r²SCAN+U gives Ni₂Co₃Te₃O₁₆ (Cm) a bulk modulus of 111 GPa.

r2SCAN meta-GGA gives Ca3Zn2In4 (C2/m) a wavelength (dip in reflectance) of 420 nm and a reflectance (dip in reflectance) of 52 %.

r²SCAN+rVV10 predicts that CaBi2Te4 (R-3m) has an elastic constant (C11) of 68.5 GPa, an elastic constant (C12) of 19.2 GPa, an elastic constant (C13) of 19.9 GPa, an elastic constant (C33) of 36.8 GPa, an elastic constant (C44) of 20.3 GPa and an elastic constant (C14) of 9.7 GPa.

r²SCAN+rVV10 gives Ba3Au4As4 (C2/m) an interband ε2 (3 eV) of 9.8 and an interband ε2 (5 eV) of 7.6.

r2SCAN meta-GGA gives EuPdIn intermetallic (P6̄2m) an electrons per atom (filled shells, In 5s) of 1.1, a band centre from the Fermi level (filled shells, In 5s) of -5.57 eV, an electrons per atom (filled shells, In 5p) of 1.9 and a band centre from the Fermi level (filled shells, In 5p) of -2.25 eV.

r2SCAN meta-GGA predicts that radium lanthanum fluoride (RaLa₂F₈) (C2/m) has an energy above hull of 13 meV/atom, a cohesive energy of 5.86 eV/atom, a density of 6.01 g/cm³ and a formation energy with spin-orbit coupling of -4.375 eV/atom.

r²SCAN+rVV10 gives SrHgGeSe₄ (Ama2) a formation energy of -0.91 eV per atom.

r2SCAN meta-GGA gives SrLa₅In₄ intermetallic (P4/mmm) a bulk modulus of 35 GPa.

r²SCAN+rVV10 gives rubidium yttrium zirconium sulfide (Rb₃Y₂ZrS₆) (C2/m) a permittivity at 633 nm (ε1) of 4.7 and a permittivity at 633 nm (ε2) of 0.48.

r2SCAN meta-GGA gives LaY4Rh5 (P4/mmm) a mean Bader charge (La) of 1.29 e, a mean Bader charge (Y) of 1.62 e and a mean Bader charge (Rh) of -1.55 e.

r2SCAN meta-GGA gives Y2Pt4ZnSi3 (P-4m2) an interband ε2 (3 eV) of 8.8 and an interband ε2 (5 eV) of 8.1.

r2SCAN meta-GGA gives Hf₂MnCu intermetallic (P4/mmm) a Curie temperature of 1230 K, a mean field temperature of 1660 K, a Curie Weiss temperature of 1660 K and a magnon bandwidth of 680 meV.

r2SCAN meta-GGA predicts that the 99Ru Mössbauer spectrum of CaRuF5 (P21/c) has an isomer shift against Ru metal (Ru) of -0.77 mm/s, a quadrupole coupling (Ru) of -1.45 mm/s, a field gradient Vzz (Ru) of -18.7 ×10²¹ V/m² and a field gradient's asymmetry (Ru) of 0.11.

r2SCAN meta-GGA predicts that YScAl intermetallic (Cmcm) has a nearest neighbours (Sc–Al) of 2.89 Å and a nearest neighbours (Y–Al) of 3.13 Å.

r2SCAN meta-GGA predicts that lithium cobalt platinum sulfide (LiCoPtS₄) (Imma) has a mean electron effective mass of 0.47 electron masses.

r²SCAN+U+rVV10 shifted to the HSE06 gap predicts that thallium lead manganese bromide (TlPbMnBr₅) (C2/c) has an onset of direct absorption at 1 per μm of 4.17 eV, a calculated onset above band gap of 0.16 eV, an onset of direct absorption at 10 per μm of 4.40 eV, a direct absorption at 589 nm of 0.00 per μm and an efficiency of an ideal solar cell 0.5 μm thick by direct absorption of 0.0 %.

r²SCAN+rVV10 predicts that C₁₀H₁₀BCl₂F₄Mo (Pmmn) has a nearest neighbours (C–H) of 1.08 Å, a nearest neighbours (B–F) of 1.40 Å, a nearest neighbours (Mo–C) of 2.32 Å and a nearest neighbours (Mo–Cl) of 2.40 Å.

r2SCAN meta-GGA predicts that CaCrIn₅ intermetallic (P4/mmm) has a field gradient Vzz (Ca) of -0.74 ×10²¹ V/m², a field gradient's asymmetry (Ca) of 0.00, a quadrupole coupling size (Ca) of 0.731 MHz, a highest NQR line (Ca) of 0.157 MHz, a field gradient Vzz (Cr) of -0.67 ×10²¹ V/m² and a field gradient's asymmetry (Cr) of 0.00.

r²SCAN shifted to the HSE06 gap gives CaBiO(CO3)F (Pcca) an onset of direct absorption at 1 per μm of 5.15 eV, a calculated onset above band gap of 1.11 eV, an onset of direct absorption at 10 per μm of 5.54 eV, a direct absorption at 589 nm of 0.00 per μm and an efficiency of an ideal solar cell 0.5 μm thick by direct absorption of 0.0 %.

r2SCAN meta-GGA predicts that ScZnAl intermetallic (P6̄m2) has a permittivity at 633 nm (ε1) of -1.2 and a permittivity at 633 nm (ε2) of 13.

r²SCAN+rVV10 gives Cs4HgCl6 (P4/mnc) a volume of 34.7 Å³ per atom.

r2SCAN meta-GGA predicts that barium iridium oxide (Ba₃IrO₆) (P4/mnc) has a mean electron effective mass of 1.60 electron masses.

r²SCAN+rVV10 gives strontium platinum antimonide (SrPtSb) (P6̄m2) an absorption of a small sphere in water (400 to 700 nm) of 27 μm²/μm³ and an absorption of a small sphere in water (700 to 1350 nm) of 5.9 μm²/μm³.

r²SCAN+rVV10 gives potassium lanthanum neodymium telluride (K₃LaNd₂Te₆) (C2/m) a mean electron effective mass of 0.52 electron masses.